Calculated properties

configuration 738584 of 4 N and 2 H on Si(001) / PBEsol / E − E_start -0.58 eV